Calculated properties

Q: What does harmonic transition-state theory on rev-vdW-DF2 give for the reaction Ru(MeCp)2* → Ru(MeCp)* + (MeCp)* on Ru(0001) precovered with 10.1 H per nm² (1.59 nm² cell) (remark: this method missed its lab check on clean surfaces' barriers; the search may have missed a lower arrangement of the layer; DFT didn't follow the whole path; may be too fast, as any rise to the separated fragments isn't counted)?
A: The decadic logarithm of the forward rate coefficient in s⁻¹ at 200 °C is -1.9, the decadic logarithm of the forward rate coefficient in s⁻¹ at 300 °C is 0.6, the decadic logarithm of the forward rate coefficient in s⁻¹ at 400 °C is 2.4 and the log10(sr) at 300 °C, with sr the reactive sticking coefficient without blocking by the layer is -7.0.

Q: What does PBEsol at r²SCAN's lattice give for F on Te's site next to a vacancy of Cd in zinc-blende CdTe (space group F-43m) (charge +1, Cs symmetry, local vibrational mode: the 2nd highest of 2 found about its light atoms) (remark: the structure may be metastable in r2SCAN)?
A: The harmonic vibrational frequency (64-site supercell, single k-point) is 194 1/cm.

Task: estimate the r²SCAN+rVV10 result for an isolated In atom on suspended defect-free graphene, strained 6% biaxially in tension (initial adsorption site, periodic layer of 72 atoms per supercell).
Answer: vacuum level on the atom's side minus Fermi level 3.69 eV

Task: estimate the ωB97M-V/C-PCM//B3LYP-D4 result for Ge–O bond cleavage in Ge(OGeH₃)₂(OH)-OGeH₃ (a cluster model of GeO₂) by HF together with H₃O⁺ in aqueous solution (extra explicit H2O: 3, etchant: 1 mol/L, preassociated, mechanism: associative, path: alternative to lowest found) (remark: this method missed its lab check).
Answer: Gibbs energy of activation at 25 °C taken as the largest increase from the reactants or any preceding minimum 37.8 kJ mol⁻¹